otherwise H-passivated 4H-SiC(11-20), reaction H(g) + NH2* → NH* + H2(g) (abstraction by a radical) at a surface Si atom, H on an adjacent C, 1.07 nm² surface cell by transition-state theory on HSE06-D3(BJ)//r2SCAN+rVV10 (remark: r2SCAN+rVV10 missed its lab check on barriers) => log10 of the rate of crossing the barrier in s⁻¹ (from the gas at 1 Torr, per free site, 1100 °C) 3.3, log10 of the rate of crossing the barrier in s⁻¹ (from the gas at 1 Torr, per free site, 1350 °C) 3.6, log10 of the rate of crossing the barrier in s⁻¹ (from the gas at 1 Torr, per free site, 1600 °C) 3.8
otherwise Cl-covered Ge(001)-2×1, reaction SiH2Cl2(g) → SiHCl2* + H* (dissociative adsorption) at the two atoms of one dimer (bare Ge and bare Ge), 2.56 nm² cell by transition-state theory on RPBE//r2SCAN+rVV10 (remark: r2SCAN+rVV10 missed its lab check on barriers) => log10 of the rate of crossing the barrier in s⁻¹ (from the gas at 1 Torr, per free site, 300 °C) -7.3, log10 of the rate of crossing the barrier in s⁻¹ (from the gas at 1 Torr, per free site, 400 °C) -6.1, log10 of the rate of crossing the barrier in s⁻¹ (from the gas at 1 Torr, per free site, 500 °C) -5.1
H-covered Si(110), reaction BCl3(g) + H* → BCl2* + HCl(g) (exchange with a surface group; the two bonds swap partners) at a surface Si atom, surface supercell of 1.25 nm² by transition-state theory on rev-vdW-DF2//r2SCAN+rVV10 (remark: not checked against measurements) => log10 of the rate of crossing the barrier in s⁻¹ (from the gas at 1 Torr, per free site, 400 °C) -9.7, log10 of the rate of crossing the barrier in s⁻¹ (from the gas at 1 Torr, per free site, 600 °C) -6.9, log10 of the rate of crossing the barrier in s⁻¹ (from the gas at 1 Torr, per free site, 800 °C) -5.1, log10 of the rate of crossing the barrier in s⁻¹ (from the gas at 1 Torr, per free site, 1000 °C) -3.8, log10 of the rate constant of crossing the barrier in s⁻¹ (from the adsorbed state, 400 °C) -1.0, log10 of the rate constant of crossing the barrier in s⁻¹ (from the adsorbed state, 600 °C) 2.1
bare α-quartz SiO2(0001), closed by siloxane bridges, reaction BCl3 → BCl2* + Cl* (dissociative adsorption), 1.44 nm² cell by transition-state theory on RPBE//r2SCAN+rVV10 (remark: r2SCAN+rVV10 missed its lab check on barriers; may be largely strain) => log10 of the rate of crossing the barrier in s⁻¹ (from the gas at 1 Torr, per free site, 100 °C) -57.7, log10 of the rate of crossing the barrier in s⁻¹ (from the gas at 1 Torr, per free site, 200 °C) -45.3, log10 of the rate of crossing the barrier in s⁻¹ (from the gas at 1 Torr, per free site, 300 °C) -37.2, log10 of the rate of crossing the barrier in s⁻¹ (from the gas at 1 Torr, per free site, 400 °C) -31.5
pristine rutile TiO2(110), etch step CH3Cl(g) → CH3 (on 1 O) + Cl (on 1 Ti) (CH3Cl breaking its C-Cl bond), cell area 1.15 nm² by transition-state theory on HSE06-D3(BJ)//r2SCAN+rVV10 (remark: not checked against measurements; sensitive to the slab's thickness) => log10 of the rate of crossing the barrier in s⁻¹ (from the gas at 1 Torr, per free site, 250 °C) -9.9, log10 of the rate of crossing the barrier in s⁻¹ (from the gas at 1 Torr, per free site, 600 °C) -5.1, log10 of the rate constant of crossing the barrier in s⁻¹ (from the adsorbed state, 25 °C) -19.6, log10 of the rate constant of crossing the barrier in s⁻¹ (from the adsorbed state, 250 °C) -6.1, log10 of the rate constant of crossing the barrier in s⁻¹ (from the adsorbed state, 600 °C) 1.1
bare GaP(001)(2×4) mixed-dimer surface, reaction SiH4(g) → SiH3* + H* (dissociative adsorption; SiH3 goes to the P atom and H to the Ga atom) at the two atoms of one dimer (bare Ga and bare P), surface supercell of 2.36 nm² by transition-state theory on r2SCAN+rVV10 (remark: this method missed its lab check on barriers) => log10 of the rate of crossing the barrier in s⁻¹ (from the gas at 1 Torr, per free site, 400 °C) -0.1, log10 of the rate of crossing the barrier in s⁻¹ (from the gas at 1 Torr, per free site, 550 °C) 0.5, log10 of the rate of crossing the barrier in s⁻¹ (from the gas at 1 Torr, per free site, 700 °C) 0.9, log10 of the rate constant of crossing the barrier in s⁻¹ (from the adsorbed state, 400 °C) 7.4, log10 of the rate constant of crossing the barrier in s⁻¹ (from the adsorbed state, 550 °C) 8.2
H-covered 2×2 InP(001) surface, reaction InCH3(g) + H* → InH(CH3)* (insertion in a surface bond) at a surface P atom, one H atom per surface dimer, 1.39 nm² supercell by transition-state theory on HSE06-D3(BJ)//r2SCAN+rVV10 (remark: not checked against measurements; a lower path may exist) => log10 of the rate of crossing the barrier in s⁻¹ (from the gas at 1 Torr, per free site, 400 °C) 3.4, log10 of the rate of crossing the barrier in s⁻¹ (from the gas at 1 Torr, per free site, 550 °C) 3.4, log10 of the rate of crossing the barrier in s⁻¹ (from the gas at 1 Torr, per free site, 700 °C) 3.4, log10 of the rate constant of crossing the barrier in s⁻¹ (from the adsorbed state, 400 °C) 7.6, log10 of the rate constant of crossing the barrier in s⁻¹ (from the adsorbed state, 550 °C) 8.7, log10 of the rate constant of crossing the barrier in s⁻¹ (from the adsorbed state, 700 °C) 9.5
clean germanium (001) surface with a 2×1 reconstruction, reaction PH3(g) → PH2* + H* (dissociative adsorption; PH2 goes to the Si atom and H to the Ge atom) at the two atoms of one dimer (bare Ge and bare Si), surface supercell of 2.56 nm² by transition-state theory on r2SCAN+rVV10 (remark: this method missed its lab check on barriers) => log10 of the rate of crossing the barrier in s⁻¹ (from the gas at 1 Torr, per free site, 500 °C) 4.8, log10 of the rate constant of crossing the barrier in s⁻¹ (from the adsorbed state, 300 °C) 6.2, log10 of the rate constant of crossing the barrier in s⁻¹ (from the adsorbed state, 400 °C) 7.1, log10 of the rate constant of crossing the barrier in s⁻¹ (from the adsorbed state, 500 °C) 7.8
β-Si3N4(0001) with a mixed termination of 6.0 NH2 nm⁻² and 6.0 NH nm⁻², etch step (*N)2(*NH)SiH + HF(g) → (*N)2SiHF···*NH2 (HF adding across the Si-N back bond (to *NH)), in-plane cell area of 1.50 nm² by transition-state theory on HSE06-D3(BJ)//r2SCAN+rVV10 (remark: r2SCAN+rVV10 missed its lab check on barriers; a higher saddle may lie on the way) => log10 of the rate of crossing the barrier in s⁻¹ (from the gas at 1 Torr, per free site, 250 °C) -3.2, log10 of the rate of crossing the barrier in s⁻¹ (from the gas at 1 Torr, per free site, 600 °C) -0.9, log10 of the rate constant of crossing the barrier in s⁻¹ (from the adsorbed state, 25 °C) -9.0, log10 of the rate constant of crossing the barrier in s⁻¹ (from the adsorbed state, 250 °C) 0.2, log10 of the rate constant of crossing the barrier in s⁻¹ (from the adsorbed state, 600 °C) 5.1
hydroxyl-covered α-Al2O3(0001) surface bearing 15.3 bridging OH groups nm⁻², reaction O-Hf(NEtMe)3* + H2O → O-Hf(NEtMe)2(OH)* + HNEtMe (co-reactant's ligand exchange; following O-H* + Hf(NEtMe)4 → O-Hf(NEtMe)3* + HNEtMe; the grafted Hf is bonded to one O and two OH of the surface), surface supercell of 1.37 nm² by transition-state theory on rev-vdW-DF2//r2SCAN+rVV10 (remark: r2SCAN+rVV10 missed its lab check on barriers) => log10 of the rate of crossing the barrier in s⁻¹ (from the gas at 1 Torr, per free site, 100 °C) 0.2, log10 of the rate of crossing the barrier in s⁻¹ (from the gas at 1 Torr, per free site, 200 °C) 0.7, log10 of the rate of crossing the barrier in s⁻¹ (from the gas at 1 Torr, per free site, 300 °C) 1.1, log10 of the rate of crossing the barrier in s⁻¹ (from the gas at 1 Torr, per free site, 400 °C) 1.4, log10 of the rate constant of crossing the barrier in s⁻¹ (from the adsorbed state, 100 °C) 2.8, log10 of the rate constant of crossing the barrier in s⁻¹ (from the adsorbed state, 200 °C) 4.9
clean (2×2)-reconstructed GaN(000-1) with gallium adatoms, reaction C3H8(g) → CH(CH3)2* + H* (dissociative adsorption; CH(CH3)2 goes to the Ga adatom and H to the N rest atom) at an adatom and the nearest rest atom (bare Ga and bare N), surface supercell of 1.05 nm² by transition-state theory on rev-vdW-DF2//r2SCAN+rVV10 (remark: r2SCAN+rVV10 missed its lab check on barriers) => log10 of the rate of crossing the barrier in s⁻¹ (from the gas at 1 Torr, per free site, 700 °C) -1.6, log10 of the rate of crossing the barrier in s⁻¹ (from the gas at 1 Torr, per free site, 900 °C) -0.9, log10 of the rate of crossing the barrier in s⁻¹ (from the gas at 1 Torr, per free site, 1100 °C) -0.4, log10 of the rate constant of crossing the barrier in s⁻¹ (from the adsorbed state, 700 °C) 7.4, log10 of the rate constant of crossing the barrier in s⁻¹ (from the adsorbed state, 900 °C) 8.3, log10 of the rate constant of crossing the barrier in s⁻¹ (from the adsorbed state, 1100 °C) 8.9
monolayer WS2, etch step Cl2(g) → Cl (held as an anion, near the surface but with no covalent bond to it) + Cl (on 1 S) (Cl2 breaking its Cl-Cl bond), cell area 1.39 nm² by transition-state theory on rev-vdW-DF2//r2SCAN+rVV10 (remark: not checked against measurements) => log10 of the rate of crossing the barrier in s⁻¹ (from the gas at 1 Torr, per free site, 25 °C) -16.5, log10 of the rate of crossing the barrier in s⁻¹ (from the gas at 1 Torr, per free site, 250 °C) -8.3, log10 of the rate of crossing the barrier in s⁻¹ (from the gas at 1 Torr, per free site, 600 °C) -3.8, log10 of the rate constant of crossing the barrier in s⁻¹ (from the adsorbed state, 25 °C) -10.6, log10 of the rate constant of crossing the barrier in s⁻¹ (from the adsorbed state, 250 °C) -0.8, log10 of the rate constant of crossing the barrier in s⁻¹ (from the adsorbed state, 600 °C) 4.4
bare wz-ZnO(10-10), ligand transfer O* + CCl4 → O-CCl3* + Cl*, which hands Cl to a top Zn atom (originally bonded to 3 O), cell area 1.34 nm² by transition-state theory on rev-vdW-DF2//r2SCAN+rVV10 (remark: not checked against measurements) => log10 of the rate of crossing the barrier in s⁻¹ (from the gas at 1 Torr, per free site, 150 °C) 0.1, log10 of the rate of crossing the barrier in s⁻¹ (from the gas at 1 Torr, per free site, 250 °C) 0.5, log10 of the rate of crossing the barrier in s⁻¹ (from the gas at 1 Torr, per free site, 350 °C) 0.8, log10 of the rate constant of crossing the barrier in s⁻¹ (from the adsorbed state, 150 °C) 4.2, log10 of the rate constant of crossing the barrier in s⁻¹ (from the adsorbed state, 250 °C) 5.9, log10 of the rate constant of crossing the barrier in s⁻¹ (from the adsorbed state, 350 °C) 7.0
clean germanium (001) surface with a 2×1 reconstruction, reaction AsH3(g) → AsH2* + H* (dissociative adsorption; AsH2 goes to the Ge atom and H to the Sn atom) at neighbouring atoms of two dimers in one row (bare Ge and bare Sn), surface supercell of 2.56 nm² by transition-state theory on HSE06-D3(BJ)//r2SCAN+rVV10 (remark: r2SCAN+rVV10 missed its lab check on barriers) => log10 of the rate of crossing the barrier in s⁻¹ (from the gas at 1 Torr, per free site, 300 °C) 4.3, log10 of the rate of crossing the barrier in s⁻¹ (from the gas at 1 Torr, per free site, 400 °C) 4.0, log10 of the rate of crossing the barrier in s⁻¹ (from the gas at 1 Torr, per free site, 500 °C) 3.8
clean (001) facet of m-WO3, ligand transfer O* + SOCl2 → O-SOCl* + Cl*, which hands Cl to a top W atom (originally bonded to 5 O), cell area 1.08 nm² by transition-state theory on HSE06-D3(BJ)//r2SCAN+rVV10 (remark: not checked against measurements) => log10 of the rate of crossing the barrier in s⁻¹ (from the gas at 1 Torr, per free site, 150 °C) -3.8, log10 of the rate of crossing the barrier in s⁻¹ (from the gas at 1 Torr, per free site, 250 °C) -3.0, log10 of the rate of crossing the barrier in s⁻¹ (from the gas at 1 Torr, per free site, 350 °C) -2.5, log10 of the rate constant of crossing the barrier in s⁻¹ (from the adsorbed state, 150 °C) -1.3, log10 of the rate constant of crossing the barrier in s⁻¹ (from the adsorbed state, 250 °C) 1.3, log10 of the rate constant of crossing the barrier in s⁻¹ (from the adsorbed state, 350 °C) 3.1
clean (001) facet of m-HfO2, etch step CF3I(g) → CF3 (on 1 O) + I (on 2 Hf) (CF3I breaking its C-I bond), cell area 1.06 nm² by transition-state theory on ωB97M-V//r2SCAN+rVV10 (remark: not checked against measurements; the surface is metastable, as it has a lower form) => log10 of the rate of crossing the barrier in s⁻¹ (from the gas at 1 Torr, per free site, 250 °C) -11.8, log10 of the rate of crossing the barrier in s⁻¹ (from the gas at 1 Torr, per free site, 600 °C) -6.5, log10 of the rate constant of crossing the barrier in s⁻¹ (from the adsorbed state, 25 °C) -21.4, log10 of the rate constant of crossing the barrier in s⁻¹ (from the adsorbed state, 250 °C) -6.9, log10 of the rate constant of crossing the barrier in s⁻¹ (from the adsorbed state, 600 °C) 0.8
H-covered 2×2 In0.5Ga0.5P(001) surface, reaction In(CH3)3(g) + H* → In(CH3)2* + CH4(g) (exchange with a surface group; the molecule's C atom bonds to the surface group's H atom, and the rest of the molecule stays on the surface) at a surface P atom, one H atom per surface dimer, 1.28 nm² supercell by transition-state theory on RPBE//r2SCAN+rVV10 (remark: not checked against measurements; one random arrangement of the alloy) => log10 of the rate of crossing the barrier in s⁻¹ (from the gas at 1 Torr, per free site, 400 °C) -4.9, log10 of the rate of crossing the barrier in s⁻¹ (from the gas at 1 Torr, per free site, 550 °C) -4.0, log10 of the rate of crossing the barrier in s⁻¹ (from the gas at 1 Torr, per free site, 700 °C) -3.3